DFT results

S_Si substitutional defect at the Σ11 (113) symmetric [1-10]-tilt grain boundary in fluorite NiSi₂, areal solute density 1/0.72 nm⁻² by PBEsol (remark: not checked against measurements) => impurity segregation energy at the most favourable site with respect to a substitutional lattice site in bulk NiSi₂ (negative = exothermic) -1.40 eV